[r2SCAN shifted to the HSE06 gap] K3LiPu2O6 [C2/m]: direct absorption edge (α = 1 μm⁻¹) = 2.96 eV, theoretical absorption onset relative to the band gap = 0.00 eV, direct absorption edge (α = 10 μm⁻¹) = 3.06 eV, direct contribution to the absorption coefficient at 589 nm = 0.00 per μm, ideal solar cell efficiency η (thickness L = 0.5 μm, direct absorption) = 5.0 %
[DFT-r2SCAN] Sc3RhPd2Sn3 [P-62m]: elastic constant C11 = 210 GPa, elastic constant C12 = 94.8 GPa, elastic constant C13 = 87.0 GPa, elastic constant C33 = 142 GPa, elastic constant C44 = 65.2 GPa
[r2SCAN+rVV10] triclinic C7H13N5 [P-1, no. 2]: average atomic basin volume of carbon from Bader analysis = 7.9 Å³, average atomic basin volume of hydrogen from Bader analysis = 5.8 Å³, average atomic basin volume of nitrogen from Bader analysis = 12.9 Å³
[DFT-r2SCAN] tetragonal Mn2PdPt intermetallic [I4/mmm, no. 139]: Mn 3d contribution to N(E_F) in states per eV per Mn atom = 0.048, Pd 4d contribution to N(E_F) in states per eV per Pd atom = 0.029, Pt 5d contribution to N(E_F) in states per eV per Pt atom = 0.032